crystal & space group & method & result \\
\hline
ScTi3Sb2 & I4mm & r2SCAN & electric field gradient V$_{zz}$ at Sc -2.57 ×10²¹ V/m²; (V$_{xx}$ − V$_{yy}$)/V$_{zz}$ at the Sc site 0.00; magnitude of e²qQ/h at the Sc site 13.7 MHz; highest NQR transition frequency for Sc 2.93 MHz \\
Rb2ZnMnF6 & Fm-3m & r²SCAN+U & electric field gradient V$_{zz}$ at Rb 0.00 ×10²¹ V/m²; electric field gradient V$_{zz}$ at Zn 0.005 ×10²¹ V/m²; (V$_{xx}$ − V$_{yy}$)/V$_{zz}$ at the Zn site 0.00; magnitude of e²qQ/h at the Zn site 0.015 MHz; highest NQR transition frequency for Zn 0.005 MHz; electric field gradient V$_{zz}$ at Mn 0.008 ×10²¹ V/m² \\
Ca1 La3 Y3 & P-1, no. 2 & r2SCAN & electric field gradient V$_{zz}$ at Ca 0.67 ×10²¹ V/m²; (V$_{xx}$ − V$_{yy}$)/V$_{zz}$ at the Ca site 0.73; magnitude of e²qQ/h at the Ca site 0.663 MHz; highest NQR transition frequency for Ca 0.134 MHz \\
Cu4 Ge4 Tb3 & Immm, no. 71 & r2SCAN & electric field gradient V$_{zz}$ at Cu -1.74 ×10²¹ V/m²; (V$_{xx}$ − V$_{yy}$)/V$_{zz}$ at the Cu site 0.72; magnitude of e²qQ/h at the Cu site 9.25 MHz; highest NQR transition frequency for Cu 5.02 MHz \\
Ga3 La1 Pt4 Sr2 & P-4m2, no. 115 & r2SCAN & electric field gradient V$_{zz}$ at Sr 2.73 ×10²¹ V/m²; (V$_{xx}$ − V$_{yy}$)/V$_{zz}$ at the Sr site 0.57; magnitude of e²qQ/h at the Sr site 20.1 MHz; highest NQR transition frequency for Sr 3.26 MHz; electric field gradient V$_{zz}$ at La 19.2 ×10²¹ V/m²; (V$_{xx}$ − V$_{yy}$)/V$_{zz}$ at the La site 0.00 \\
Cl1 Cs1 O3 U1 & P2$_{1}$/m, no. 11 & r2SCAN & electric field gradient V$_{zz}$ at Cl -5.47 ×10²¹ V/m²; (V$_{xx}$ − V$_{yy}$)/V$_{zz}$ at the Cl site 0.39; magnitude of e²qQ/h at the Cl site 10.8 MHz; highest NQR transition frequency for Cl 5.54 MHz \\
ScGaTe2 & R-3m & r²SCAN+rVV10 & electric field gradient V$_{zz}$ at Sc -0.63 ×10²¹ V/m²; (V$_{xx}$ − V$_{yy}$)/V$_{zz}$ at the Sc site 0.00; magnitude of e²qQ/h at the Sc site 3.36 MHz; highest NQR transition frequency for Sc 0.720 MHz; electric field gradient V$_{zz}$ at Ga 0.38 ×10²¹ V/m²; (V$_{xx}$ − V$_{yy}$)/V$_{zz}$ at the Ga site 0.00 \\
YPtGe2 & Cmcm & r2SCAN & electric field gradient V$_{zz}$ at Y 3.43 ×10²¹ V/m²; (V$_{xx}$ − V$_{yy}$)/V$_{zz}$ at the Y site 0.16 \\
Ce1 F8 K2 Sr1 & I-4m2, no. 119 & r2SCAN & electric field gradient V$_{zz}$ at Sr -1.16 ×10²¹ V/m²; (V$_{xx}$ − V$_{yy}$)/V$_{zz}$ at the Sr site 0.00; magnitude of e²qQ/h at the Sr site 8.58 MHz; highest NQR transition frequency for Sr 1.43 MHz; electric field gradient V$_{zz}$ at Ce -0.88 ×10²¹ V/m²; (V$_{xx}$ − V$_{yy}$)/V$_{zz}$ at the Ce site 0.00 \\
Bi1 Cl6 K2 Rb1 & R3, no. 146 & r²SCAN+rVV10 & electric field gradient V$_{zz}$ at Rb 1.74 ×10²¹ V/m²; (V$_{xx}$ − V$_{yy}$)/V$_{zz}$ at the Rb site 0.00; magnitude of e²qQ/h at the Rb site 5.61 MHz; highest NQR transition frequency for Rb 2.81 MHz; electric field gradient V$_{zz}$ at Bi -1.02 ×10²¹ V/m²; (V$_{xx}$ − V$_{yy}$)/V$_{zz}$ at the Bi site 0.00 \\
Na4ScIn3S8 & R-3m & r2SCAN & electric field gradient V$_{zz}$ at Sc 0.32 ×10²¹ V/m²; (V$_{xx}$ − V$_{yy}$)/V$_{zz}$ at the Sc site 0.00; magnitude of e²qQ/h at the Sc site 1.70 MHz; highest NQR transition frequency for Sc 0.365 MHz; electric field gradient V$_{zz}$ at In -1.21 ×10²¹ V/m²; (V$_{xx}$ − V$_{yy}$)/V$_{zz}$ at the In site 0.43 \\
La3SiBr3 & I4132 & r²SCAN+rVV10 & electric field gradient V$_{zz}$ at La 8.74 ×10²¹ V/m²; (V$_{xx}$ − V$_{yy}$)/V$_{zz}$ at the La site 0.38; magnitude of e²qQ/h at the La site 43.5 MHz; highest NQR transition frequency for La 9.19 MHz; electric field gradient V$_{zz}$ at Si -0.01 ×10²¹ V/m²; electric field gradient V$_{zz}$ at Br 4.21 ×10²¹ V/m² \\
Ag1 Rb1 Te3 Th1 & Cmcm, no. 63 & r²SCAN+rVV10 & electric field gradient V$_{zz}$ at Th 8.80 ×10²¹ V/m²; (V$_{xx}$ − V$_{yy}$)/V$_{zz}$ at the Th site 0.23; magnitude of e²qQ/h at the Th site 662 MHz; highest NQR transition frequency for Th 197 MHz \\
Po4 Th1 Tl4 & C2/m, no. 12 & r²SCAN+rVV10 & electric field gradient V$_{zz}$ at Th -8.60 ×10²¹ V/m²; (V$_{xx}$ − V$_{yy}$)/V$_{zz}$ at the Th site 0.78; magnitude of e²qQ/h at the Th site 647 MHz; highest NQR transition frequency for Th 177 MHz \\
O1 Sc4 Sn1 Zn1 & Cmcm, no. 63 & r2SCAN & electric field gradient V$_{zz}$ at Zn -0.25 ×10²¹ V/m²; (V$_{xx}$ − V$_{yy}$)/V$_{zz}$ at the Zn site 0.08; magnitude of e²qQ/h at the Zn site 0.727 MHz; highest NQR transition frequency for Zn 0.218 MHz; electric field gradient V$_{zz}$ at Sn -4.25 ×10²¹ V/m²; (V$_{xx}$ − V$_{yy}$)/V$_{zz}$ at the Sn site 0.04 \\
TiCoB & P-62m & r2SCAN & electric field gradient V$_{zz}$ at Ti -1.26 ×10²¹ V/m²; (V$_{xx}$ − V$_{yy}$)/V$_{zz}$ at the Ti site 0.32; magnitude of e²qQ/h at the Ti site 7.52 MHz; highest NQR transition frequency for Ti 1.59 MHz; electric field gradient V$_{zz}$ at Co 0.28 ×10²¹ V/m²; (V$_{xx}$ − V$_{yy}$)/V$_{zz}$ at the Co site 0.80 \\